Simulation summary

## Ge2MgSrZn2 (space group P-3m1), (11-20) facet, 8.6 Å slab
r2SCAN+SOC results
electron affinity: 3.23 eV

## B5P2AsSb2 (space group R3m), (11-20) surface, 6.9 Å film
GGA-PBEsol results
electron affinity: 4.82 eV

## B2C2Mg (space group Pnnm), (001) facet, 6.9 Å slab
PBEsol+D3(BJ) results
electron affinity: 3.80 eV

## Cl2O2Pb2Sr (space group C2/m), sheet, 3L
LDA results
electron affinity: 3.72 eV

## CaTiF6, (001) film, about 8 Å thick, with Br for the outermost F
r²SCAN results
electron affinity: 4.89 eV

## MgCdZnSe3 (space group Imm2), (010) surface, 4.2 Å film
HISS results
electron affinity: 3.28 eV

## GeS2Se2Sn (space group Cm), sheet, 2L
TM results
remark: doubtful
electron affinity: 5.27 eV

## AgS2Y (space group P3m1), (11-20) facet, 6.0 Å slab
r²SCAN results
electron affinity: 2.93 eV

## Al2GaP3 (space group Cmc21), (010) facet, 10.0 Å slab
rMGGAC results
remark: doubtful: the run may have ended in a false, metastable or unconverged electronic or spin state
electron affinity: 3.56 eV

## LaO6PbSb (space group P312), (11-20) facet, 10.9 Å slab
HISS results
electron affinity: 4.49 eV

## BiCO3 (space group R-3m), sheet, 1 monolayer
rev-vdW-DF2 results
electron affinity: 3.19 eV

## Se3Tl2Zr (space group P21/m), (010) facet, 8.0 Å slab
GGA-PBEsol results
electron affinity: 3.73 eV

## Cd2S2TeZn (space group Imm2), (010) facet, 8.4 Å slab
HSE results
electron affinity: 3.83 eV

## CdCl6CsTl (space group P312), (11-20) facet, 10.2 Å slab
r2SCAN+D3(BJ)-ATM results
electron affinity: 5.17 eV

## O4VW (space group Pbcn), (010) facet, 5.5 Å slab
HSE results
remark: not the ground state
electron affinity: 4.23 eV

## Ge2Si3 (space group C2/c), (100) facet, 8.7 Å layer with hydrogen surface passivation
LAK results
electron affinity: 3.11 eV

## LaPSZn (space group R-3m), (11-20) facet, 4.3 Å slab
GGA-PBEsol results
electron affinity: 2.91 eV

## SrCaTe4 (space group P4/nbm), (100) surface, 3.4 Å film
sX-LDA results
electron affinity: 3.99 eV

## Hg2S4SeZn3 (space group Cm), (010) facet, 7.9 Å slab
vdW-DF-cx results
electron affinity: 3.91 eV

## MnNi2S6 (space group C2/m), sheet, 2L
r2SCAN+rVV10 results
electron affinity: 5.63 eV

## Cd4Te5Zn (space group I-4), (100) facet, 20.2 Å slab
GGA-PBEsol results
electron affinity: 4.35 eV

## zinc metasilicate (ZnSiO3) (space group Pnma), (100) facet, 9.8 Å slab
HSE results
electron affinity: 3.00 eV

## CuSnBiSe3 (space group P21/m), (010) surface, 8.1 Å film
BEEF-vdW results
electron affinity: 4.55 eV

## hafnium(IV) nitride (Hf3N4) (space group R-3m), (10-11) facet, 14.6 Å slab
GGA-PBEsol results
electron affinity: 4.46 eV

## Hg3MgTe4 (space group R3m), (11-20) facet, 4.6 Å slab
HSE results
electron affinity: 3.38 eV

## In2SeTe (space group Cm), sheet, 4L
r2SCAN+D4 results
remark: doubtful
electron affinity: 4.25 eV

## americium oxychloride (AmOCl) (space group P4/nmm), (100) facet, 9.9 Å slab
PBEsol+U results
electron affinity: 3.54 eV

## cesium selenide (Cs2Se), (010) film, ≈10 Å thick, Cs → K substitution at the outermost Cs sites
HSEsol results
electron affinity: 1.21 eV

## cadmium oxide (CdO) (space group P63/mmc), (10-11) facet, 8.2 Å slab
sX-LDA results
remark: doubtful: this k-mesh is coarse for a metal
electron affinity: 5.65 eV

## Sn2HfSiO6 (space group R3), sheet, 2 layers
r2SCAN+rVV10 results
remark: doubtful
electron affinity: 2.47 eV

## Cl6GeKV (space group P312), (11-20) facet, 6.5 Å slab
r²SCAN results
electron affinity: 4.71 eV

## Br6Ga2Ra, neutral Ra vacancy in a sheet, cell size N_atoms = 36
MS1 results
electron affinity: 6.27 eV